DFT results

[r²SCAN] amorphous InZnO_x (In/Zn = 1/5), Zn atom (bonded to 4 O; 3.47 Å from the defect) at interstitial H (charge -1; as H on metal; nearest metals Zn at 1.7 Å, In at 1.9 Å, In at 2.8 Å, Zn at 2.8 Å and Zn at 2.9 Å) (remark: such values missed their lab check; a learned potential made the glass; usually not the lowest form at this charge): ⁶⁷Zn NQCC (C_Q) = 26.5 MHz, η (EFG) = 0.63
[LAK on r²SCAN geometries] a-In–Ga–Zn–O with cation ratio In:Ga:Zn = 2:1:3, Zn atom (bonded to 4 O; 3.94 Å from the defect) at an O vacancy holding one H (charge -1; as H on metal; the missing O was bonded to 2 In and 2 Zn; nearest metals Zn at 1.7 Å, In at 1.8 Å, Zn at 2.0 Å, In at 2.4 Å and In at 3.5 Å) (remark: such values missed their lab check; a learned potential made the glass; it may ionize in a larger cell; metals trap two of the electrons, and in HSE06 such forms are almost never as stable as charge +1): ⁶⁷Zn NQCC (C_Q) = -20.1 MHz